r2SCAN predicts that Hf2InB (R-3m) has a Hf–B nearest-neighbor distance of 2.34 Å and a Hf–In nearest-neighbor distance of 3.18 Å.
r2SCAN predicts that Tl3Cu2F7 (I4/mmm) has a Cu–F nearest-neighbor distance of 1.88 Å and a Tl–F nearest-neighbor distance of 2.83 Å.
r2SCAN predicts that V2MoMn (P4/mmm) has a V–Mn nearest-neighbor distance of 2.62 Å and a V–Mo nearest-neighbor distance of 2.63 Å.
r²SCAN+rVV10 gives PaPmSe4 (C2/m) a Pa–Se nearest-neighbor distance of 2.73 Å and a Pm–Se nearest-neighbor distance of 2.92 Å.
r²SCAN+U+rVV10 predicts that Br12KMn5 (C2/m) has a Mn–Br nearest-neighbor distance of 2.64 Å and a K–Br nearest-neighbor distance of 3.12 Å.
r2SCAN gives La5CoGe2 (Pnma) a La–Co nearest-neighbor distance of 2.58 Å and a La–Ge nearest-neighbor distance of 3.13 Å.
r2SCAN gives CdH6Na2Os (P-3m1) an Os–H nearest-neighbor distance of 1.71 Å, a Cd–H nearest-neighbor distance of 2.24 Å and a Na–H nearest-neighbor distance of 2.30 Å.
r2SCAN predicts that Ge4Ti6Zr (R-3m) has a Zr–Ge nearest-neighbor distance of 2.69 Å and a Ti–Ge nearest-neighbor distance of 2.70 Å.
r2SCAN gives Sc3Sn7 (Cmmm) a distance between nearest tin atoms of 2.95 Å and a Sc–Sn nearest-neighbor distance of 3.05 Å.
r2SCAN predicts that Ba8Ag3Au2 (Cmmm) has a Ba–Au nearest-neighbor distance of 3.42 Å and a Ba–Ag nearest-neighbor distance of 3.48 Å.
r²SCAN+rVV10 predicts that Li3Mg5PbSb3 (R3m) has a Li–Sb nearest-neighbor distance of 2.83 Å, a Mg–Sb nearest-neighbor distance of 2.87 Å and a Mg–Pb nearest-neighbor distance of 2.88 Å.
r²SCAN+rVV10 predicts that CdS2O3·2H2O (P21/c) has a H–O nearest-neighbor distance of 0.97 Å, a S–O nearest-neighbor distance of 1.45 Å, a distance between nearest sulfur atoms of 2.07 Å and a Cd–O nearest-neighbor distance of 2.33 Å.
r2SCAN gives CuNi4Sc (F-43m) a distance between nearest nickel atoms of 2.34 Å, a Ni–Cu nearest-neighbor distance of 2.76 Å and a Sc–Ni nearest-neighbor distance of 2.76 Å.
r²SCAN+rVV10 gives C2HCl5 (P21/c) a C–H nearest-neighbor distance of 1.09 Å, a distance between nearest carbon atoms of 1.55 Å and a C–Cl nearest-neighbor distance of 1.77 Å.
r2SCAN gives AlNiPt2Zn2Zr3 (Amm2) a Ni–Al nearest-neighbor distance of 2.42 Å, a Ni–Zn nearest-neighbor distance of 2.51 Å, a Pt–Al nearest-neighbor distance of 2.69 Å, a Zr–Ni nearest-neighbor distance of 2.77 Å and a Zr–Pt nearest-neighbor distance of 2.78 Å.
r2SCAN gives AlHf4In (C2/m) a Hf–Al nearest-neighbor distance of 2.97 Å and a Hf–In nearest-neighbor distance of 3.04 Å.